Simulation summary

| crystal | symmetry | method | average distance from Cu to its 12 nearest neighbors [angstrom] |
|---|---|---|---|
| orthorhombic LaCu<sub>2</sub>Au | Cmcm, #63 | r²SCAN | 3.001 |